First-principles data

Zr3Zn2In (space group P4/mmm) by HSE06 -> V/N 19.6 Å3/atom
ordered In$_{0.25}$Al$_{0.75}$As (space group P3m1) by AM05 -> V/N 24.3 Å3/atom
ordered Sr$_{0.8}$Ca$_{0.2}$S (space group I4/mmm) by SOGGA11 -> V/N 27.6 Å3/atom
ordered CdS$_{0.5}$Te$_{0.5}$ (space group I4$_{1}$/amd) by r2SCAN -> V/N 24.3 Å3/atom
CuZn$_{2}$Ga (space group P6$_{3}$/mmc) by r2SCAN -> V/N 14.4 Å3/atom
TiSi (space group Cmcm) by HSE06 -> V/N 14.6 Å3/atom
ordered MoS$_{1.5}$Se$_{0.5}$ (space group Pm) by LDA -> V/N 17.5 Å3/atom
Re$_{3}$Si$_{4}$ (space group I4/mmm), under an applied pressure of 4 GPa by SG4 -> V/N 12.8 Å3/atom
KHS (space group P2$_{1}$/m), +1.2% isotropic strain within the (001) plane by PET-OMAD-S (machine-learned potential) -> V/N 22.7 Å3/atom
MnZnSi (space group I4/mmm) by optB86b-vdW -> V/N 13.5 Å3/atom
312 MAX phase Ti$_{3}$C$_{2}$Ge by r²SCAN+rVV10 -> V/N 12.2 Å3/atom
ordered Mg$_{0.25}$Cd$_{0.75}$S (space group P3m1) by LDA -> V/N 23.5 Å3/atom
CdSb2 (space group Pna21) by rev-vdW-DF2 -> V/N 37.4 Å3/atom
ZrTiNi (space group P4/nmm) by BLYP -> V/N 17.3 Å3/atom
AgAl$_{5}$ (space group P$\bar{1}$) by SevenNet-l3i5 (machine-learned potential) -> V/N 16.9 Å3/atom
Ag$_{2}$InBS$_{4}$ (space group I$\bar{4}$) by PET-MAD-S 1.6 (machine-learned potential) -> V/N 20.2 Å3/atom